| Compound | Case | Theory | Remark | Result |
|---|---|---|---|---|
| amorphous HfO₂ surface with an OH density of 6.7 nm⁻² | reaction [C6H6N]* + ZnEt2 → Et* + [C6H6N]ZnEt (ZnEt2 = diethylzinc) at a full inhibitor layer of aniline (bound by aniline + OH* → C6H6N* + H2O; 4.2 per nm²), less one molecule per cell,, 10 Pa gas pressure, 1.19 nm² cell | transition-state theory on HSE06-D3(BJ)//r2SCAN+rVV10 | not checked against measurements; no saddle was found; one patch of a glass that a learned potential made; the products lie above the transition state; with estimated vibrations | log₁₀ of the net reaction rate per surface site (s⁻¹) at 150 °C, side reactions ignored -10.9; log₁₀ of the net reaction rate per surface site (s⁻¹) at 250 °C, side reactions ignored -8.1; log₁₀ of the net reaction rate per surface site (s⁻¹) at 350 °C, side reactions ignored -6.1 |
| clean Cu(111) | reaction CCTBA → Co2(CO)5(C6H10)* + CO* (CCTBA = dicobalt hexacarbonyl tert-butylacetylene) at a full inhibitor layer of aniline (bound by aniline → C6H6N* + ½ H2; 5.4 per nm²), 10 Pa gas pressure, 1.48 nm² cell | transition-state theory on rev-vdW-DF2//r2SCAN+rVV10 | not checked against measurements; a product has no bond to the surface, and might desorb; a structure isn't fully relaxed; a surface atom is drawn up, over an unknown barrier; from a constrained structure, not a true saddle; its electronic state is in doubt; the product can fall back, so it assumes a further step that takes 1 s; with estimated vibrations | log₁₀ of the net reaction rate per surface site (s⁻¹) at 150 °C, side reactions ignored -27.7; log₁₀ of the net reaction rate per surface site (s⁻¹) at 250 °C, side reactions ignored -25.0; log₁₀ of the net reaction rate per surface site (s⁻¹) at 350 °C, side reactions ignored -23.2 |
| wz-CoO(0001) with 5.7 bridging OH nm⁻², as a model of the native oxide on cobalt | reaction Ru(tmm)(CO)3 → C7H5O3Ru* + H* (by C-H scission, and then H2O leaves to the gas; Ru(tmm)(CO)3 = tricarbonyl(trimethylenemethane)ruthenium) at a full inhibitor layer of (dimethylamino)trimethylsilane (bound by SiMe3(NMe2) + H* → SiC3H9* + C2H7N; 2.8 per nm²), less one molecule per cell,, 10 Pa gas pressure, 1.40 nm² cell | transition-state theory on HSE06-D3(BJ)//r2SCAN+rVV10 | not checked against measurements; with estimated vibrations | log₁₀ of the net reaction rate per surface site (s⁻¹) at 150 °C, side reactions ignored -7.8; log₁₀ of the net reaction rate per surface site (s⁻¹) at 250 °C, side reactions ignored -6.0; log₁₀ of the net reaction rate per surface site (s⁻¹) at 350 °C, side reactions ignored -5.1 |
| methylated amorphous SiO2 (a model of SiOCH), with 2.8 Si-CH3 and 1.4 OH per nm², carrying the product of O-H* + MoCp2H2 → O-MoH2(C5H5)* + CpH | reaction MoH2(C5H5)* + H2 → MoH3(C5H5)* + H* (with that H on an atom that held the fragment), 10 Pa gas pressure, 1.45 nm² cell | transition-state theory on rev-vdW-DF2//r2SCAN+rVV10 | not checked against measurements; one patch of a glass that a learned potential made; the product can fall back, so it assumes a further step that takes 1 s; the slab may have a lower form; with estimated vibrations | log₁₀ of the net reaction rate per surface site (s⁻¹) at 150 °C, side reactions ignored -26.1; log₁₀ of the net reaction rate per surface site (s⁻¹) at 250 °C, side reactions ignored -23.2; log₁₀ of the net reaction rate per surface site (s⁻¹) at 350 °C, side reactions ignored -21.4; log₁₀ of the net reaction rate per surface site (s⁻¹) at 450 °C, side reactions ignored -20.0 |
| bare W(110) | reaction Hf(MeCp)2Me2 → Hf(MeCp)Me2* + MeCp* (Hf(MeCp)2Me2 = dimethylbis(methylcyclopentadienyl)hafnium) at a full inhibitor layer of acetic acid (bound by AcOH → C2H3O2* + ½ H2; 7.4 per nm²), less one molecule per cell,, 1.48 nm² cell, gas at 10 Pa | transition-state theory on r2SCAN+rVV10 | not checked against measurements; a surface atom is drawn up, over an unknown barrier; from a constrained structure, not a true saddle; its electronic state is in doubt; the final products' energy is unknown; the inhibitors move aside, over an unknown barrier; with estimated vibrations | log₁₀ of the net reaction rate per surface site (s⁻¹) at 150 °C, side reactions ignored -75.3; log₁₀ of the net reaction rate per surface site (s⁻¹) at 250 °C, side reactions ignored -61.5; log₁₀ of the net reaction rate per surface site (s⁻¹) at 350 °C, side reactions ignored -52.1 |
| pristine TiC(100) | reaction Hf(NMe2)4 → C8H23HfN4* + H* (by C-H scission; Hf(NMe2)4 = tetrakis(dimethylamido)hafnium), 10 Pa gas pressure, 1.21 nm² cell | transition-state theory on r2SCAN+rVV10 | this method missed its lab check on sticking probabilities; the product can fall back, so it assumes a further step that takes 1 s | log₁₀ of the net reaction rate per surface site (s⁻¹) at 150 °C, side reactions ignored -6.5; log₁₀ of the net reaction rate per surface site (s⁻¹) at 250 °C, side reactions ignored -5.0; log₁₀ of the net reaction rate per surface site (s⁻¹) at 350 °C, side reactions ignored -4.1; log₁₀ of the net reaction rate per surface site (s⁻¹) at 450 °C, side reactions ignored -5.3 |
| a-MoO₃ with 4.1 OH/nm² (Mo native oxide model) | reaction C2H5O* + H2 → EtOH + H* at a full inhibitor layer of ethanol (bound by EtOH + OH* → C2H5O* + H2O; 3.4 per nm²), 10 Pa gas pressure, 1.46 nm² cell | transition-state theory on r2SCAN+rVV10 | this method missed its lab check on layers' densities and losses; one patch of a glass that a learned potential made; the loss may only thin the layer | log₁₀ of the net reaction rate per surface site (s⁻¹) at 150 °C, side reactions ignored -15.3; log₁₀ of the net reaction rate per surface site (s⁻¹) at 250 °C, side reactions ignored -11.9; log₁₀ of the net reaction rate per surface site (s⁻¹) at 350 °C, side reactions ignored -9.6; log₁₀ of the net reaction rate per surface site (s⁻¹) at 450 °C, side reactions ignored -8.0 |
| bare TiN(100) | reaction Mo(CO)6 → Mo(CO)5* + CO* at a full inhibitor layer of butanethiol (bound by BuSH → C4H9S* + ½ H2; 5.6 per nm²), less one molecule per cell,, 1.78 nm² cell, gas at 10 Pa | transition-state theory on r2SCAN+rVV10 | not checked against measurements; a structure isn't fully relaxed; from a constrained structure, not a true saddle; other bonds change too; the product can fall back, so it assumes a further step that takes 1 s; the reference layer relaxed to a lower form; with estimated vibrations | log₁₀ of the net reaction rate per surface site (s⁻¹) at 150 °C, side reactions ignored -28.5; log₁₀ of the net reaction rate per surface site (s⁻¹) at 250 °C, side reactions ignored -24.9; log₁₀ of the net reaction rate per surface site (s⁻¹) at 350 °C, side reactions ignored -23.4 |
| hydroxylated (0001) surface of hexagonal La₂O₃ with 10.0 OH groups per nm² | reaction Ru(tmm)(CO)3 → Ru(tmm)(CO)2* + CO (Ru(tmm)(CO)3 = tricarbonyl(trimethylenemethane)ruthenium) at a full inhibitor layer of butanethiol (bound by BuSH + OH* → C4H9S* + H2O; 5.8 per nm²), 10 Pa gas pressure, 1.20 nm² cell | transition-state theory on optB88-vdW//r2SCAN+rVV10 | not checked against measurements; from a constrained structure, not a true saddle; the final products' energy is unknown; the slab has a lower form; the surface has many forms, and lower ones may exist; with estimated vibrations | log₁₀ of the net reaction rate per surface site (s⁻¹) at 150 °C, side reactions ignored -96.3; log₁₀ of the net reaction rate per surface site (s⁻¹) at 250 °C, side reactions ignored -78.2; log₁₀ of the net reaction rate per surface site (s⁻¹) at 350 °C, side reactions ignored -65.8 |
| clean Ru(0001) | reaction HfCl4 → HfCl3* + Cl* at a full inhibitor layer of acetone (bound by acetone → C3H5O* + ½ H2; 4.4 per nm²), 10 Pa gas pressure, 1.57 nm² cell | transition-state theory on r2SCAN+rVV10 | not checked against measurements; from a constrained structure, not a true saddle; the inhibitors move aside, over an unknown barrier; the product can fall back, so it assumes a further step that takes 1 s; the top may be a constrained point on the way into the layer; with estimated vibrations | log₁₀ of the net reaction rate per surface site (s⁻¹) at 150 °C, side reactions ignored 3.2; log₁₀ of the net reaction rate per surface site (s⁻¹) at 250 °C, side reactions ignored 0.1; log₁₀ of the net reaction rate per surface site (s⁻¹) at 350 °C, side reactions ignored -2.0 |
| bare Mo(110) | reaction MoO2Cl2 → MoOCl2* + O* at a full inhibitor layer of (dimethylamino)dimethyl(octyl)silane (bound by SiMe2(nOct)(NMe2) → SiC12H28N* + ½ H2; 2.6 per nm²), 1.54 nm² cell, gas at 10 Pa | transition-state theory on rev-vdW-DF2//r2SCAN+rVV10 | not checked against measurements; from a constrained structure, not a true saddle; other bonds change too; the adsorbed precursor is ionized, so this holds only at about one per cell; the top may be a constrained point on the way into the layer; with estimated vibrations | log₁₀ of the net reaction rate per surface site (s⁻¹) at 250 °C, side reactions ignored 1.1; log₁₀ of the net reaction rate per surface site (s⁻¹) at 400 °C, side reactions ignored 0.7; log₁₀ of the net reaction rate per surface site (s⁻¹) at 550 °C, side reactions ignored 0.5 |
| amorphous Al₂O₃ surface with an OH density of 7.2 nm⁻² | reaction [C6H5N]H* + ZnEt2 → [C6H5N]ZnEt* + C2H6 (ZnEt2 = diethylzinc) at a full inhibitor layer of aniline (bound by aniline + OH* → C6H6N* + H2O; 4.5 per nm²), less one molecule per cell,, 10 Pa gas pressure, 1.11 nm² cell | transition-state theory on optB88-vdW//r2SCAN+rVV10 | not checked against measurements; an unconfirmed saddle; crowded by its periodic images; one patch of a glass that a learned potential made; the separated products may be too high; the slab has a lower form; with estimated vibrations | log₁₀ of the net reaction rate per surface site (s⁻¹) at 150 °C, side reactions ignored -12.1; log₁₀ of the net reaction rate per surface site (s⁻¹) at 250 °C, side reactions ignored -10.2; log₁₀ of the net reaction rate per surface site (s⁻¹) at 350 °C, side reactions ignored -8.8 |
| (2×1)-reconstructed Si(100) with each dimer capped by one NH₂ and one H (NH₂ groups all on the same side of the row) | reaction [C4H9S]* + MoCl5 → Cl* + [C4H9S]MoCl4 at a full inhibitor layer of butanethiol (bound by BuSH + NH2* → C4H9S* + NH3; 3.4 per nm²), 10 Pa gas pressure, 1.18 nm² cell | transition-state theory on HSE06-D3(BJ)//r2SCAN+rVV10 | not checked against measurements; its electronic state is in doubt; with estimated vibrations | log₁₀ of the net reaction rate per surface site (s⁻¹) at 250 °C, side reactions ignored -6.7; log₁₀ of the net reaction rate per surface site (s⁻¹) at 400 °C, side reactions ignored -5.7; log₁₀ of the net reaction rate per surface site (s⁻¹) at 550 °C, side reactions ignored -5.0 |
| amorphous Si₃N₄ film surface with NH₂ and NH site densities of 4.3 and 4.3 nm⁻², respectively | reaction N-H* + Cu(dmap)2 → N-Cu(dmap)* + Hdmap (Cu(dmap)2 = bis(1-dimethylamino-2-propoxo)copper), 10 Pa gas pressure, 2.33 nm² cell | transition-state theory on HSE06-D3(BJ)//r2SCAN+rVV10 | r2SCAN+rVV10 missed its lab check on sticking probabilities; its edge-sharing tetrahedra may be unusually reactive; one patch of a glass that a learned potential made; the slab has a lower form | log₁₀ of the net reaction rate per surface site (s⁻¹) at 150 °C, side reactions ignored 3.3; log₁₀ of the net reaction rate per surface site (s⁻¹) at 250 °C, side reactions ignored 3.8; log₁₀ of the net reaction rate per surface site (s⁻¹) at 350 °C, side reactions ignored 2.9; log₁₀ of the net reaction rate per surface site (s⁻¹) at 450 °C, side reactions ignored 2.2 |